argutite (GeO2), H_i-V_Ge pair, charge -2, spin 1/2, about Cs symmetry, nucleus: Ge with 6 O at 1.78 to 1.95 Å, 3.37 Å from the atom with the most spin, mean of 2 alike by DD-PBE0 on HSE06 geometries -> CQ(⁷³Ge) 44.7 MHz, spin density integrated over the atom's Voronoi cell -0.001 electrons
beta-Si3N4, V_N-Ge_Si pair, charge 0, spin 1/2, on the N site with 3 Si at a mean 1.73 Å, about Cs symmetry, nucleus: Ge with 3 N at 1.90 to 1.95 Å, part of the defect, 2.71 Å from the atom with the most spin by DD-PBE0 on HSE06 geometries -> CQ(⁷³Ge) 31.1 MHz, spin density integrated over the atom's Voronoi cell 0.090 electrons
α-quartz SiO2 (P3_221, no. 154), P_Si-Ge_Si pair, charge 0, spin 1/2, about C1 symmetry, nucleus: Ge with 4 O at 1.78 to 2.12 Å, part of the defect and with the most spin by DD-PBE0 on HSE06 geometries (remark: this charge is never the stable one) -> CQ(⁷³Ge) 43.5 MHz, spin density integrated over the atom's Voronoi cell 0.511 electrons